We ran rev-vdW-DF2 on C-for-S substitution in a freestanding 1T-phase PtS$_2$ monolayer and found that its favored charge state with the Fermi energy at the gap centre is 0.00 e. When the pre-reaction complex of the gas-phase protolysis WF$_6$ + HN(CH$_3$)$_2$ → W(N(CH$_3$)$_2$)F$_5$ + HF (multiplicity: singlet) is calculated with ωB97X-D3(BJ), the W–F distance (bond broken in the reaction) is 1.88 Å, the MBO(W–F) for the bond broken during the reaction is 0.98, the H–N distance (bond broken in the reaction) is 1.02 Å, the MBO(H–N) for the bond broken during the reaction is 0.95, the tungsten–nitrogen distance for the bond that the reaction forms is 2.32 Å and the MBO(W–N) for the bond formed during the reaction is 0.50. When nitrogen on the oxygen site in monoclinic Ga$_2$O$_3$ (4i Wyckoff site, 3 Ga neighbours, mean distance 1.87 Å, chemical potentials set to the elemental phases) is calculated with r²SCAN with HSE06 band edges (remark: not checked against measurements), the formation energy with the Fermi level at midgap is 4.35 eV and the preferred defect charge q with the electron chemical potential at mid-gap is 0.00 e. We ran PBEsol ΔSCF on r²SCAN+rVV10 geometries on a surface Zn atom (bonded to 4 O; 0.8 Å below the surface's top heavy atom; one of 8 alike) of pristine wurtzite ZnO(10-10) and found that its Zn 2p3/2 relative binding energy (substrate line set to zero) is -0.29 eV. We ran r2SCAN on Cl on O's site in amorphous Ga-Zn oxide (Ga:Zn = 1:5) (at an O site originally bonded to Zn at 1.90 Å, Zn at 1.95 Å, Zn at 1.99 Å, Zn at 2.06 Å) (remark: a learned potential made the glass; not checked against measurements; one site in one model; in a larger cell the conduction band may take its electrons; includes a lasting rearrangement of the glass) and found that its (1+/1−) transition level below the conduction band is -0.76 eV. When the reaction Zr(C2H5)2* + F* + C2H6(g) → Zr(C2H5)3* + HF(g) at a top Zr atom (originally bonded to 6 F) on beta-ZrF$_4$ (100) (lateral cell area of 1.54 nm²) is calculated with rev-vdW-DF2//r²SCAN+rVV10 (remark: not checked against measurements), the ΔE$_{rxn}$ for the ligand-uptake step is 3.31 eV. When the reaction Ru(EtCp)(dmpd) → C14H19Ru* + H* (by C-H scission; Ru(EtCp)(dmpd) = (2,4-dimethylpentadienyl)(ethylcyclopentadienyl)ruthenium) at a full inhibitor layer of bis(dimethylamino)dimethylsilane (bound by SiMe2(NMe2)2 → SiC6H17N2* + ½ H2; 1.9 per nm²), less one molecule per cell, on clean ruthenium (0001) surface (lateral cell area: 1.57 nm²) is calculated with r²SCAN+rVV10 (remark: an unconfirmed saddle), the reacting C–H bond distance at the saddle point is 1.40 Å, the reacting H–Ru bond distance at the saddle point is 1.71 Å and the reacting C–Ru bond distance at the saddle point is 2.33 Å. We ran HSE06 on r²SCAN geometries on an O atom (bonded to 1 In, 1 Ga and 2 Zn; 3.44 Å from the defect) at interstitial H (charge -1; as H on metal; nearest metals In at 1.8 Å, Zn at 2.7 Å, Zn at 2.7 Å, Ga at 2.9 Å and Ga at 3.3 Å) in amorphous InGaZnO4 of low density (5.24 g/cm³) (remark: such values missed their lab check; a learned potential made the glass; usually not the lowest form at this charge) and found that its nuclear quadrupole coupling constant C_Q of ¹⁷O is -2.86 MHz.